Calculated properties

[rVV10] Sc3BiSeTe5 (Cm): V/N = 31.0 Å3/atom